{"formula": "W2SSe3", "sg": "P3m1", "case": "Mo substituting for W (next to 3 S and 3 Se), 1 in 8", "xc": "PET-OMAD-S+D3(BJ) (machine-learned potential)", "substitution energy [eV]": -0.32}
{"formula": "aluminum hafnium zirconium carbide (Al4HfZrC5)", "sg": "Cm", "case": "substitutional Ga impurity at the Al site (Ga_Al) (site 1 of 4), 1 of 12 replaced", "xc": "PBE", "substitution energy [eV]": 1.21}
{"formula": "indium gallium selenide (In2GaSe3)", "sg": "P1", "case": "substitutional Cd impurity at the Ga site (Cd_Ga) (site 2 of 2), 1 of 6 replaced", "xc": "MACE-MPA-0+D3(BJ) (machine-learned potential)", "substitution energy [eV]": 0.70}
{"formula": "In2O3", "sg": "R3m", "case": "Ge substituting for In (5-fold site), 1 in 14", "xc": "PBEsol", "remark": "doubtful", "substitution energy [eV]": -0.82}
{"formula": "indium gallium aluminum oxide (In2GaAlO6)", "sg": "R3", "case": "substitutional Hg impurity at the Ga site (Hg_Ga), 1 of 4 replaced", "xc": "PBEsol+D3(BJ)", "remark": "doubtful: it includes the strain energy of another functional's geometry", "substitution energy [eV]": 6.03}
{"formula": "hafnium zirconium nitride (Hf3ZrN4)", "sg": "Pm-3m", "case": "substitutional C impurity at the N site (C_N) (next to 4 Hf and 2 Zr), 1 of 16 replaced", "xc": "r2SCAN", "remark": "doubtful", "substitution energy [eV]": 1.19}
{"formula": "yttrium nitride (YN)", "sg": "P63/mmc", "case": "substitutional Si impurity at the N site (Si_N), 1 of 24 replaced", "xc": "r²SCAN+rVV10", "remark": "doubtful: it includes the strain energy of another functional's geometry", "substitution energy [eV]": 6.09}
{"formula": "Ge5Si11", "sg": "Pm", "case": "substitutional Ga impurity at the Ge site (Ga_Ge) (site 3 of 5), 1 of 10 replaced", "xc": "BLYP", "remark": "doubtful: it includes the strain energy of another functional's geometry", "substitution energy [eV]": 0.17}